vanadium tungsten oxide (V₂WO₈) (space group Cmm2, orthorhombic) / DD-r2SCANH with spin-orbit coupling / calculated bandgap energy: 2.76 eV
Ag2CdGeS4 (space group Pmn21) / DFT-HSE06 / calculated bandgap energy: 1.76 eV [experiment: Ag2CdGeS4 (orthorhombic): band gap 2.32 eV]